AlB2-type TaB$_{2}$ in P6/mmm, No. 191, neutral Ta vacancy (V$_{Ta}$), 24-atom cell
functional: DFT (r2SCAN)
density of states within about 0.4 eV of the Fermi energy: 0.212 states/eV per atom